Computed values

MgCdGe2P4(110) slab in I-4, #82 / DD-RSH-CAM, as a correction to r2SCAN / DD-RSH-CAM electron affinity 3.51 eV / ionisation energy of the most stable surface (DD-RSH-CAM) 5.75 eV
Ba3Sc2O6 in I4/mmm, #139 / r2SCAN for the defects, against the other code's G0W0 band edges / p-type pinning level above the G0W0 valence band edge 0.65 eV / n-type dopability limit E_C − E_F (E_C from one-shot GW) -0.03 eV
NiAs-type BaO in P63/mmc / r2SCAN+rVV10 / calculated E_g 2.86 eV; vs experiment: BaO (Fm-3m): band gap = 4.2 eV (single crystal)
BaTm2Te4 in Pnma, #62 / r²SCAN / shear modulus 24 GPa / Young's modulus of elasticity 61 GPa
Cs2SiS3(001) slab in C2/m, #12 / r²SCAN / γ_surf 0.18 J m⁻²
TaPd6Ag in P4/mmm, #123, C_i defect / r²SCAN / binding energy (BE) of one additional C atom -0.89 eV / change in cell volume induced by one extra carbon atom 8.6 Å3 / ΔM_tot of the cell on adding one C atom 0.00 Bohr magnetons
DyS2 in P4/nmm / r²SCAN (remark: 4f moments left out) / magnetic moment 0.00 μB/atom
YPS4 in I41/acd, (112) surface, slab: large / the study of adsorption in HSE06 (starting from r2SCAN+rVV10's structures) / HSE06 adsorption energy of CO -0.47 eV
Ba7Cd(O2)8 in Cm, #8, ISPIN = 1 / PBE0 / atomic volume 16.4 Å³ per atom
MgAlSi(210) slab in Pnma, #62 / r²SCAN / r²SCAN adsorption energy E_ads of molecularly adsorbed NH3 -0.99 eV
TiPd7Pb2 in I4/mmm, (001) surface / r²SCAN / work function Φ 4.13 eV
Pd5Ag2Bi(114) slab in I4/mmm, #139 / r²SCAN / γ_surf 1.08 J m⁻²
YRh3 in P63/mmc, #194 / r²SCAN / E_f -0.60 eV atom⁻¹
ReTe2 in P-1, #2, Os_Te defect / the study of a defect in HSE06 (with r2SCAN+rVV10's lattice and size correction) / HSE06 donor ionization energy 0.78 eV / acceptor transition level of the defect above the valence band maximum (HSE06) 0.74 eV / HSE06 trap depth of the deepest defect level, relative to the nearest band edge 0.12 eV
Ba4Hf3O10 in I4/mmm, #139 / HSE06 / calculated minimum direct band gap 5.31 eV
Mg4Sb2O9 in P-3c1, #165 / HSE06 / atomic volume 10.7 Å³ per atom